Compound	Symmetry	Theory	Remark	Formation enthalpy [eV per atom]
CdHfBi₂ intermetallic	R3̄m, no. 166	PET-OMat-S (machine-learned potential)	-	0.02
ordered Sn₀.₅Ge₀.₅S₀.₅Se₀.₅	Pmc2₁, no. 26	rVV10	-	-0.42
ordered CdS₀.₆Te₀.₄	I4̄m2, no. 119	DFT-PBE	-	-0.54
LaPb₂NbO₆ (lanthanum lead niobium oxide)	Pmm2, no. 25	SevenNet-l3i5 (machine-learned potential)	-	-2.16
AlAs₆B₅	Amm2, no. 38	revTPSS	doubtful: it includes the strain energy of another functional's geometry	0.46
ordered InP₀.₈₇₅As₀.₁₂₅	Fmm2, no. 42	PET-OMAD-S (machine-learned potential)	-	-0.20
AgIrCo₂ intermetallic	P4/mmm, no. 123	MS2	-	0.21
GeO₄SnZn	Pmma, no. 51	RPBE	doubtful: it includes the strain energy of another functional's geometry	-1.13
Fe₃Co₄Ni₅ intermetallic	Pmmm, no. 47	MACE-MPA-0 (machine-learned potential)	-	-0.04
MoReS₄ (molybdenum rhenium sulfide)	P6̄m2, no. 187	DFT-r2SCAN	doubtful: it includes the strain energy of another functional's geometry	-0.66
TaNb₂N₃ (tantalum niobium nitride)	Cm, no. 8	DFT-PBE	doubtful	-1.11
AlAs₂In₂Sb	I4̄m2, no. 119	DFT (LDA)	-	-0.23
B2NP	R3m	RPBE	-	-0.17
Al₂As₂BSb	Cm, no. 8	WC	doubtful: it includes the strain energy of another functional's geometry	-0.03
Fe₂Co₃Ni₃ intermetallic	P4̄m2, no. 115	MS2	doubtful: it includes the strain energy of another functional's geometry	-0.10
ScGaAl₂O₆ (scandium gallium aluminum oxide)	Cm, no. 8	DFT-PBEsol	-	-2.82